AuK2NbO4 [Amm2, no. 38] by r2SCAN+rVV10 => net magnetic moment μ 0.00 μB/atom